Calculated properties

wurtzite Zn0.67Mg0.33O with Sc on 12.5% of the cation sites and compensating vacancies on 6.25% of the cation sites, stress-free, one quasi-random Zn23Mg16Sc6O48 cell by DFT-r2SCAN (remark: not checked against measurements) → v_L along c at constant D 5.80 km s⁻¹
wurtzite AlN with 25% Ca and 25% Sn on the cation sublattice, σ = 0, single SQS configuration, Al24Ca12Sn12N48 by DFT-HSE06 → v_L along c at constant D 7.57 km s⁻¹
wurtzite Zn0.67Mg0.33O with In on 4.17% of the cation sites and compensating vacancies on 2.08% of the cation sites, stress-free, one quasi-random Zn29Mg16In2O48 cell by DFT-r2SCAN (remark: not checked against measurements) → v_L along c at constant D 6.38 km s⁻¹